* interstitial H in amorphous In-Ti oxide (In:Ti = 5:1), 155-atom sample no. 3: DD-PBE0 + transition-state theory with r2SCAN prefactors (remark: a learned potential made the glass; the activation energy is too high, to judge by measurements on In-Ga-Zn oxides) effective activation energy of defect diffusion, charge state +1, 100 to 400 °C 1.28 eV, log10 of the diffusion pre-exponential factor D0 in cm²/s, charge state +1, 100 to 400 °C -1.9
* H interstitial in amorphous In-Zn-O (In:Zn = 2:1), 168-atom sample no. 4: HISS + transition-state theory with r2SCAN prefactors (remark: a learned potential made the glass; the activation energy is too high, to judge by measurements) effective activation energy of defect diffusion, charge state +1, 100 to 400 °C 1.10 eV, log10 of the diffusion pre-exponential factor D0 in cm²/s, charge state +1, 100 to 400 °C -2.7
* H interstitial in amorphous In-Ge-O (In:Ge = 5:1), 155-atom sample no. 2: HISS + transition-state theory with r2SCAN prefactors (remark: a learned potential made the glass; the activation energy is too high, to judge by measurements on In-Ga-Zn oxides; corrected for the glass's own relaxation) effective activation energy of defect diffusion, charge state +1, 100 to 400 °C 1.39 eV, log10 of the diffusion pre-exponential factor D0 in cm²/s, charge state +1, 100 to 400 °C -2.1
* H interstitial in amorphous In-Sn-O (In:Sn = 5:1), 155-atom sample no. 1: r2SCAN + transition-state theory (remark: a learned potential made the glass; the activation energy is too high, to judge by measurements on In-Ga-Zn oxides) effective activation energy of defect diffusion, charge state +1, 100 to 400 °C 1.22 eV, log10 of the diffusion pre-exponential factor D0 in cm²/s, charge state +1, 100 to 400 °C -2.0
* interstitial H in amorphous In-Ga-Zn oxide (In:Ga:Zn = 5:1:3), 168-atom sample no. 4: HISS + transition-state theory with r2SCAN prefactors (remark: a learned potential made the glass; the activation energy is too high, to judge by measurements) effective activation energy of defect diffusion, charge state +1, 100 to 400 °C 1.04 eV, log10 of the diffusion pre-exponential factor D0 in cm²/s, charge state +1, 100 to 400 °C -2.9
* H interstitial in amorphous In-W-O (In:W = 14:1), 156-atom sample no. 3: HSE06 (relaxed in HSE06) + transition-state theory with r2SCAN prefactors (remark: a learned potential made the glass; the activation energy is too high, to judge by measurements on In-Ga-Zn oxides) effective activation energy of defect diffusion, charge state +1, 100 to 400 °C 1.29 eV, log10 of the diffusion pre-exponential factor D0 in cm²/s, charge state +1, 100 to 400 °C -1.8
* interstitial H in a non-crystalline In-Ga-Zn mixed oxide (In:Ga:Zn = 1:2:1 by moles of metal), 171-atom sample no. 6: HSE06 (relaxed in HSE06) + transition-state theory with r2SCAN prefactors (remark: a learned potential made the glass; the activation energy is too high, to judge by measurements) effective activation energy of defect diffusion, charge state +1, 100 to 400 °C 0.84 eV, log10 of the diffusion pre-exponential factor D0 in cm²/s, charge state +1, 100 to 400 °C -2.5
* H interstitial in amorphous In-Sn-O (In:Sn = 9:1), 153-atom sample no. 3: HSE06 (relaxed in HSE06) + transition-state theory with r2SCAN prefactors (remark: a learned potential made the glass; the activation energy is too high, to judge by measurements on In-Ga-Zn oxides) effective activation energy of defect diffusion, charge state +1, 100 to 400 °C 1.24 eV, log10 of the diffusion pre-exponential factor D0 in cm²/s, charge state +1, 100 to 400 °C -0.8
* interstitial H in a non-crystalline In-W-Zn mixed oxide (In:W:Zn = 3:1:2 by moles of metal), 155-atom sample no. 3: HSE06 (relaxed in HSE06) + transition-state theory with r2SCAN prefactors (remark: a learned potential made the glass; the activation energy is too high, to judge by measurements on In-Ga-Zn oxides) effective activation energy of defect diffusion, charge state +1, 100 to 400 °C 1.23 eV, log10 of the diffusion pre-exponential factor D0 in cm²/s, charge state +1, 100 to 400 °C -1.5